First-principles data

Compound  Symmetry  System  Method  Result
orthorhombic NbHfC2  Pmmn  (010) facet, film thickness 4.6 Å  GGA-PBE  specific surface energy 1.75 J/m^2
Ru  Fm-3m  neutral Ru vacancy, 27-atom cell, from the pure elements  PET-OMat-S (machine-learned potential)  E_form 2.48 eV
NbMoAl10  P312  neutral Al vacancy (site 3 of 5), 36-atom cell  r²SCAN  electronic DOS in a window of about ±0.4 eV centered on the Fermi energy 0.286 states/eV per atom
CuCrS2  R3m  neutral Cu-on-S antisite (4-fold site), 28-atom cell  GGA-PBEsol  net spin magnetic moment per cell 20.07 μ_B; largest atomic spin magnetic moment 2.777 μ_B